Calculated properties

r2SCAN+rVV10 run on layered hexagonal (held flat) GaN with Ca on 16.7% of the cation sites and Hf on 16.7% of the cation sites, clamped to the wurtzite phase's (0001) plane at -2% biaxial strain, one quasi-random Ga32Ca8Hf8N48 cell finished: mean atomic charge of Ga from Bader analysis = 1.62 e, mean atomic charge of Ca from Bader analysis = 1.42 e, mean atomic charge of Hf from Bader analysis = 2.36 e, mean atomic charge of N from Bader analysis = -1.71 e
r2SCAN+rVV10 run on P-substituted zinc blende GaN (4.17% of anion sites), stress-free, Ga48P2N46 cell finished: mean atomic charge of Ga from Bader analysis = 1.62 e, mean atomic charge of P from Bader analysis = -1.08 e, mean atomic charge of N from Bader analysis = -1.65 e
r2SCAN+rVV10 run on Li+Ti co-substituted GaN in the zinc blende structure (cation site fractions: Li 8.33%, Ti 16.7%), stress-free, one quasi-random Ga36Ti8Li4N48 cell finished: mean atomic charge of Ga from Bader analysis = 1.64 e, mean atomic charge of Li from Bader analysis = 0.87 e, mean atomic charge of Ti from Bader analysis = 2.02 e, mean atomic charge of N from Bader analysis = -1.64 e
r2SCAN+rVV10 run on GaN in the flat-layer P6_3/mmc-type hexagonal structure (planarity imposed), with Ca on 25% and Sn on 25% of cation sites, stress-free, one quasi-random Ga24Ca12Sn12N48 cell finished: mean atomic charge of Ga from Bader analysis = 1.63 e, mean atomic charge of Ca from Bader analysis = 1.45 e, mean atomic charge of Sn from Bader analysis = 2.04 e, mean atomic charge of N from Bader analysis = -1.69 e
r2SCAN+rVV10 run on GaN in the flat-layer P6_3/mmc-type hexagonal structure (planarity imposed), with Li on 4.17% and Ti on 8.33% of cation sites, stress-free, one quasi-random Ga42Ti4Li2N48 cell finished: mean atomic charge of Ga from Bader analysis = 1.70 e, mean atomic charge of Ti from Bader analysis = 2.06 e, mean atomic charge of Li from Bader analysis = 0.88 e, mean atomic charge of N from Bader analysis = -1.70 e
r2SCAN+rVV10 run on (Mg, Ta)-codoped w-GaN with Mg on 4.17% and Ta on 2.08% of cation sites, stress-free, one quasi-random Ga45Mg2TaN48 cell finished: mean atomic charge of Ga from Bader analysis = 1.67 e